formula, symmetry, theory, result
MnHfSb2O8, "Cmmm, No. 65", r2SCAN+U, separation of the two highest valence bands in the VBM spin channel 0.12 eV
K2AcNpS4, P2/m, r2SCAN+rVV10, separation of the two highest valence bands in the VBM spin channel 0.24 eV
AgFeBrCl3, "P1, No. 1", r2SCAN+U+rVV10, separation of the two highest valence bands in the VBM spin channel 0.02 eV
Ca2NpO5, Cmcm, r²SCAN, separation of the two highest valence bands in the VBM spin channel 0.76 eV
LiCuNp2O2Se2, "P-4m2, No. 115", r²SCAN, separation of the two highest valence bands in the VBM spin channel 0.00 eV
Cu2NiSiO5, "C2/m, No. 12", r2SCAN+U, separation of the two highest valence bands in the VBM spin channel 0.00 eV
Rb3TlPu2O9, "P-3m1, No. 164", r²SCAN, separation of the two highest valence bands in the VBM spin channel 0.83 eV
mottramite (PbCuVO4(OH)), -, r²SCAN, separation of the two highest valence bands in the VBM spin channel 0.00 eV
FrU(PO4)2, "P-3m1, No. 164", r2SCAN+U, separation of the two highest valence bands in the VBM spin channel 0.13 eV; depth of the opposite-spin valence-band top below the VBM 0.18 eV
Ba2FeScO5, "Cmc21, No. 36", r2SCAN+U, separation of the two highest valence bands in the VBM spin channel 0.00 eV
SrCo6O11, "P63/mmc, No. 194", r2SCAN+U, separation of the two highest valence bands in the VBM spin channel 0.00 eV
TlCdCoCl5, "C2/c, No. 15", r2SCAN+U+rVV10, separation of the two highest valence bands in the VBM spin channel 0.03 eV
CaMn2O4, Pbcm, r2SCAN+U, separation of the two highest valence bands in the VBM spin channel 0.00 eV
TlCu5V3O13, "P-1, No. 2", r²SCAN, separation of the two highest valence bands in the VBM spin channel 0.01 eV
Cu3O2F2, "P21/c, No. 14", r²SCAN, separation of the two highest valence bands in the VBM spin channel 0.00 eV
MoSeCl3, "C2/c, No. 15", r2SCAN+U+rVV10, separation of the two highest valence bands in the VBM spin channel 0.00 eV
K2MnTiS4, "Fddd, No. 70", r2SCAN+rVV10, separation of the two highest valence bands in the VBM spin channel 0.23 eV
MgCoF6, "R-3, No. 148", r2SCAN+U, separation of the two highest valence bands in the VBM spin channel 0.01 eV
NaHgCrCl6, "P-31c, No. 163", r2SCAN+U+rVV10, separation of the two highest valence bands in the VBM spin channel 0.00 eV
MnS2, P63mc, r2SCAN+rVV10, separation of the two highest valence bands in the VBM spin channel 0.00 eV
WOTe7Cl5, "Pcca, No. 54", r2SCAN+rVV10, separation of the two highest valence bands in the VBM spin channel 0.00 eV
Sr4EuCl10, "I4/mmm, No. 139", r2SCAN+rVV10, separation of the two highest valence bands in the VBM spin channel 0.03 eV
KMnBr2Cl, "P4/mmm, No. 123", r2SCAN+U+rVV10, separation of the two highest valence bands in the VBM spin channel 0.01 eV
CsNaNpTe3, "P21/m, No. 11", r2SCAN+rVV10, separation of the two highest valence bands in the VBM spin channel 0.04 eV